| formula | space group | functional | D(E) averaged from about 0.2 eV below to about 0.2 eV above E_F [states/eV per atom] |
|---|---|---|---|
| tetragonal WZn2Zr5 | I4/mmm | r²SCAN+SOC | 1.051 |